* (100) manganese phosphide surface (Pnma), thickness t = 10.3 Å: PBE average DOS within approximately ±0.2 eV of the Fermi level 0.627 states/eV per atom, spin polarisation in the vicinity of the Fermi level -14.19 %, largest atomic spin magnetic moment 2.598 μ_B